Formula & System & Method & Remark & Ea(molecular desorption, 250 °C) in the Arrhenius rate law [eV] & log10(k_des/s⁻¹) for molecular desorption at 150 °C & log10(k_des/s⁻¹) for molecular desorption at 250 °C & log10(k_des/s⁻¹) for molecular desorption at 350 °C \\
\hline
amorphous HfO2 with 6.7 OH per nm² & HfCl4 adsorbed on a full inhibitor layer of HCOOH (bound by HCOOH + OH* → CHO2* + H2O; 6.7 per nm²), 1.19 nm² cell & transition-state theory on HSE06-D3(BJ)//r2SCAN+rVV10 & not checked against measurements; one patch of a glass that a learned potential made; with estimated vibrations & 1.23 & 4.0 & 6.8 & 8.7 \\